Co on Hf's site in monoclinic HfO2 (P21/c) (net spin 3 μB at charge +2 and 2 μB at charge +1, in a metastable form at charge +2) was studied in HSE06 (remark: the same atoms are lower as another defect; the spin is unsure; the host also self-traps holes; such energies were too low in their lab check), where its vertical photoionization energy (hole release from charge +2) equals 1.39 eV. The reaction Si-CH3 + HCl → Si-Cl + CH4 of one molecule with one Si-CH3 bond in amorphous carbon-doped silicon oxide (SiCOH) with a methyl/Si molar ratio of unity (represented by Si$_{22}$C$_{22}$O$_{33}$H$_{66}$) (transition state for one representative 1.84 Å Si–C bond, attacked Si coordinated by 3 O and 1 C, leaving C by 3 H and 1 Si at 110°, 111° and 112° to that bond) was studied in r2SCAN+rVV10 (remark: the glass is a bond-switching model), where its Bader charge of the attacked Si equals 3.18 e, its Bader charge of the leaving C equals -0.37 e, its Bader charge of the molecule's Cl equals -0.73 e and its Bader charge of the transferred H equals 0.03 e. Within harmonic transition-state theory on rev-vdW-DF2, the reaction CH3CH(O)CH2NCH* → CH3CH(O)CH2NC* + H* on Ni-terminated δ-Ni2Si(100) (axes b < a < c) (remark: this method missed its lab check on barriers) is found to have a log10 of the forward rate constant in s⁻¹ (200 °C) of 4.8, a log10 of the forward rate constant in s⁻¹ (300 °C) of 6.4, a log10 of the forward rate constant in s⁻¹ (400 °C) of 7.5 and a log10 of the backward rate constant in s⁻¹ (300 °C, per site at unit coverages) of 7.0. The (111) ISF in zinc telluride (#216) was studied in HSE06 on r2SCAN geometries, where its fault energy equals 17.9 mJ/m². the isolated neutral Ca–I diatomic system (zero of energy at infinitely separated atoms, lowest electronic state obtained) was studied in scalar-relativistic ωB97M-V (remark: not checked against measurements), where its interaction energy (0.6 Å apart) equals 1046.4 eV, its interaction energy (0.7 Å apart) equals 626.8 eV, its interaction energy (0.8 Å apart) equals 402.7 eV, its interaction energy (0.9 Å apart) equals 270.9 eV, its interaction energy (1 Å apart) equals 187.3 eV and its interaction energy (1.1 Å apart) equals 130.3 eV. Within RPBE ΔSCF on r2SCAN+rVV10 geometries, a surface Mo atom (bonded to H and 10 Mo, and to Si of the adsorbate; level with the adsorbate-free surface's top heavy atom; one of 2 alike) beside reacted SiH4 (split into SiH (on Mo) and 3 × H (on Mo)) on bare Mo(110) slab (surface coverage 0.89 nm⁻²) (remark: its lab check passed, but had no case like this; other products may be lower) is found to have a core-level Mo 3d5/2 binding energy (from the Fermi level, calibrated to one measured line) of 227.68 eV and a core-level Mo 3d5/2 binding-energy shift (relative to the substrate's own line) of -0.21 eV. Within ωB97M-V//r2SCAN+rVV10, the reaction Mo(CO)5* + H2 → Mo(CO)5(H2) (which leaves the surface) on β-Si3N4(0001) with 6.0 OH and 6.0 NH per nm², carrying the product of Mo(CO)6 → Mo(CO)5* + CO (1.50 nm² cell) (remark: not checked against measurements; the slab has a lower form) is found to have a reaction energy (from the separated reactants to the adsorbed products) of -0.18 eV, a reaction energy (from the separated reactants to the separated products) of 0.43 eV and a desorption energy of the gaseous product of 0.61 eV. Within RPBE + transition-state theory with r2SCAN vibrations, ScAl (#221) (Al excess of 0.2 at.%) (remark: the same calculation in r2SCAN missed its lab check on diffusion in compounds; a lower path may exist) is found to have a Arrhenius activation energy at 300 °C of the net-transport (not tracer) diffusivity of whole formula units of 1.28 eV, a log10 of the net-transport (not tracer) diffusivity of whole formula units in cm²/s at 100 °C of -23.6, a log10 of the net-transport (not tracer) diffusivity of whole formula units in cm²/s at 300 °C of -17.4 and a log10 of the net-transport (not tracer) diffusivity of whole formula units in cm²/s at 400 °C of -15.8. B substituting for Si at the coincidence interface of C54 TiSi2(001) with Si-terminated 3C-SiC(111) (one solute atom per 0.59 nm², matched at 3:7 surface cells, rotated by 10.7°, SiC strained by 1.6% and 1%, with a the shortest axis and c the longest) was studied in r²SCAN (remark: not checked against measurements; an idealized interface, with no sites tried inside the SiC), where its segregation energy from a substitutional site in bulk TiSi2 (negative if bound) (most stable site) equals -1.20 eV. Within r2SCAN+rVV10, polar o-HfO$_2$ with 3.12% of the cations replaced by Ca and 1.56% of the O sites left vacant as compensation (in-plane cell vectors of the polar phase's (111) plane scaled by -2% biaxial strain, own orientation of lowest energy, one special quasi-random Hf$_{31}$CaO$_{63}$ cell) is found to have a mean Bader charge of Ca of 1.57 e, a mean Bader charge of Hf of 2.72 e and a mean Bader charge of O of -1.36 e. Within r²SCAN, IrO2 (P42/mnm) (remark: not checked against measurements) is found to have a product ρλ of resistivity and mean free path (constant mean free path, along a) of 10.6 ×10⁻¹⁶ Ω m², a product ρλ of resistivity and mean free path (constant mean free path, along c) of 15.8 ×10⁻¹⁶ Ω m² and a product ρλ of resistivity and mean free path (constant mean free path, averaged over directions) of 11.9 ×10⁻¹⁶ Ω m². The band of the symmetric C-H stretch of CH3 bonded to C (mixed with the antisymmetric C-H stretch of CH3 bonded to N; one mode per cell) at the reacting site after the step O-H* + O-Hf(NEtMe)3* → (O)2Hf(NEtMe)2* + HNEtMe (earlier: Hf(NEtMe)4 binds at O-H and loses NEtMe as HNEtMe) on amorphous SiO$_2$ with 4.1 OH/nm² (1.5 nm² supercell) was studied in PBEsol (remark: not checked against measurements; one small patch, and a learned potential made the glass; the product may have lower forms), where its infrared intensity (per cell, field normal to the surface) equals 7.8 km/mol.